Q: What does r2SCAN on r2SCAN+rVV10 geometries give for a surface Au atom (bonded to 9 Au, and to Al of the adsorbate; 0.1 Å above the adsorbate-free surface's top heavy atom; one of 2 alike) beside the adsorbed product of the step AlMe3 → AlMe2* + Me* on uncovered (111) face of gold (coverage 0.86 per nm²) (remark: the real surface's full reconstruction is left out; the product may have lower forms)?
A: The ground-state QTAIM charge of Au is -0.35 e and the QTAIM charge of Au in the presence of the core hole, including the hole's charge is -0.04 e.

Q: What does DFT (r2SCAN) give for Au interstitial in a-Ni50Ta50 (relaxed from the largest voids, mean over sites) (remark: a learned potential made the glass)?
A: The net Bader charge on Au at the saddle point of the lowest-barrier jump is -1.19 e, the V_Bader(Au) at the lowest-barrier saddle point is 20.2 Å3, the local magnetic moment of Au at the transition state of the lowest-barrier jump is 0 μB and the d_min(Au–X), X = any atom, at the lowest-energy-barrier saddle point is 2.49 Å.

Q: What does DFT (r2SCAN) give for Au on Ru's site in amorphous Ru46W28N26 (mean over sites) (remark: a learned potential made the glass)?
A: The net Bader charge of Au is -0.53 e, the V_Bader(Au) is 17.9 Å3, the local moment on the Au atom is 0 μB and the first-neighbour distance of the Au atom is 2.47 Å.

Task: estimate the DFT (r2SCAN) result for an Au atom occupying an Ru site in amorphous Ru72B28 (mean over sites) (remark: a learned potential made the glass).
Answer: net Bader charge of Au -0.42 e, V_Bader(Au) 16.5 Å3, local moment on the Au atom 0 μB and first-neighbour distance of the Au atom 2.25 Å